[LDA+U] ordered Zr0.5Ti0.5O2(100) surface (Pmma, no. 51), thickness t = 9.7 Å: ionization energy = 6.58 eV